Crystal; Space group; Method; Calculated minimum direct band gap [eV]
orthorhombic strontium disulfide; Immm, orthorhombic; GLLB-SC; 2.633